Computed values

When the reaction Hf* + F* + NH3(g) → Hf(NH2)* + HF(g) at a top Hf atom (originally bonded to 6 F; already out on the surface, 6.3 Å from its lattice site) on m-HfO2(-111) fluorinated to 18.3 F per nm² (reconstructed surface, 1.31 nm² cell) is calculated with HSE06-D3(BJ)//r²SCAN+rVV10 (remark: not checked against measurements; the surface has many rebuilt forms, and lower ones may exist; the surface is metastable, as it has a lower form), the energy of reaction for ligand uptake is 0.77 eV. We ran r²SCAN+rVV10 on the reaction Ga* + F* + SiBr4(g) → GaBr* + SiFBr3(g) at a top Ga atom (originally bonded to 5 F) on GaF3(01-12), fivefold site (cell area 2.01 nm²) (remark: not checked against measurements; a state may be metastable) and found that its energy of reaction for ligand uptake is -0.79 eV.